DFT results

(001) IrCo surface (No. 141), 5.6 Å thick film by GGA-PBEsol => workfunction 5.4 eV
(101) MoFe$_2$Pt$_3$ surface (No. 123), 10.5 Å thick film by GGA-PBEsol => workfunction 4.8 eV
(10-10) Ba$_2$Pt$_3$Zn$_6$ surface (No. 189), 20.3 Å thick film by r²SCAN => workfunction 2.8 eV
Mn5Co (Cmmm), (100) surface, 7.0 Å film by SOGGA (remark: doubtful) => workfunction 4.4 eV
(10-10) V$_3$Mo$_3$Si$_2$ surface (No. 155), 3.9 Å thick film by GGA-PBEsol => workfunction 4.2 eV
(010) Sc$_5$ZrP$_6$ surface (No. 12), 11.1 Å thick film by GGA-PBEsol => workfunction 4.0 eV
(10-10) Sc$_3$IrGa$_5$ surface (No. 189), 17.1 Å thick film by r²SCAN => workfunction 3.7 eV
(311) NbMo surface (No. 227), 7.7 Å thick film by optPBE-vdW => workfunction 4.1 eV